DFT results

trigonal Mg$_{2}$CdZn$_{3}$O$_{6}$ (P3m1, No. 156), biaxially strained by -0.8% in the (10-10) plane / r2SCAN / c-axis lattice parameter: 14.93 Å / calculated density: 6.264 g/cm^3 / average nearest-neighbor distance: 2.127 Å / shortest bond length from Zn to its first coordination sphere: 2.114 Å / longest center-to-vertex distance in the Zn coordination polyhedron: 2.172 Å / lattice strain perpendicular to the (10-10) planes: 0.673 %
HfNbAsP (P-6m2) / MACE-MPA-0 (machine-learned potential) / elastic constant C$_{44}$: 128.7 GPa / Poisson's ratio from the Hill-averaged bulk and shear moduli: 0.268 / isotropic aggregate V$_{P}$: 5.390 km s⁻¹ / polycrystalline transverse sound velocity: 3.037 km s⁻¹ / elastic Debye temperature θ$_{D}$: 384.5 K
tetragonal MgNaAgSnS$_{4}$ (I-4, No. 82), uniaxial [001] strain of +2.4% / PBEsol / frequency of the lowest Γ-point optical mode (negative values denote imaginary frequencies): 48.79 1/cm / mean electronic dielectric constant ε$_{∞}$: 5.628 / n$_{∞}$ (orientational average): 2.372
Ca2SiGeO6 (Pmc21) / r2SCAN / polycrystalline transverse sound velocity: 3.441 km s⁻¹ / elastic Debye temperature θ$_{D}$: 486.4 K
hexagonal Zr$_{3}$IrAu$_{2}$Zn$_{3}$ (P-62m, No. 189) / BEEF-vdW / electronic density of states near the Fermi level (within about 0.2 eV): 0.701 states/eV per atom
tetragonal Zn$_{4}$O$_{3}$S (I-42m, No. 121), pressure: 12 GPa / vdW-DF-cx / V/N: 12.5 Å³ per atom
orthorhombic ordered Ga$_{0.2}$In$_{0.8}$P$_{0.4}$As$_{0.6}$ (Imm2, No. 44), biaxially strained by +2% in the (001) plane / r2SCAN (remark: without LO-TO splitting) / highest optical phonon frequency at Γ: 317 1/cm
orthorhombic VAu (Cmmm, No. 65) / HSE06 (remark: doubtful: it includes the strain energy of another functional's geometry) / formation energy per atom: 0.10 eV per atom